trigonal K2BaBi3O9 (P-3m1) / r2SCAN / B0 121 GPa
orthorhombic CaPtGa (Pnma), neutral Pt vacancy / r2SCAN / change in net magnetic moment per vacancy 0.00 μ_B
cubic Os2BeGa (Fm-3m), spin-paired calculation / r2SCAN / atomic volume 12 Å^3/atom
SrPb7Ti12O32 (Cm), (010) surface / r2SCAN+rVV10 / surface energy per unit area 1.2 J/m²
Sr2BeN2 (I4/mmm) / HSE06 / calculated Eg (direct) 1.84 eV / bandgap calculated with spin–orbit coupling (SOC) 1.81 eV / theoretical density 4.11 g/cm³ / energy relative to competing phases -8 meV/atom
Lu7BiTa8O32 (C2) / r2SCANh / atomic volume 12 Å^3/atom
Ti6ZnSn (P-6m2) / PBEsol / B0 123 GPa
monoclinic BaSb3(001) (C2/m) / r2SCAN / molecular H2O adsorption energy (DFT, r2SCAN) -0.69 eV
Sc2NiAl8 (P4/mmm), (001) surface, no spin / r2SCAN / surface energy per unit area 1.5 J/m²
Ca3(PO4)2 (R-3m), (0001) surface / G0W0 from r2SCAN, with the vacuum from r2SCAN / EA (G0W0) -2.33 eV / G₀W₀ ionization energy (IE) of the lowest-energy facet 6.58 eV
triclinic ordered TiGe0.25Si1.75(20-1) (P-1) / r2SCAN+rVV10 / workfunction 4.5 eV
rhombohedral Ba2SrTeO6 (R-3) / r2SCAN / atomic volume 16 Å^3/atom
cubic V6NiSi(312) (Pm-3) / r2SCAN / workfunction 4.0 eV
monoclinic La2Rh3Ga9 (C2/c) / r2SCAN / calculated band gap 0.0 eV
monoclinic CaLaCrMoO6 (Pc) / r2SCAN+U / theoretical density 5.87 g/cm³ / energy relative to competing phases 19 meV/atom
Nb3Ag2 (I4/mmm) / r2SCAN+rVV10 / atomic volume 17 Å^3/atom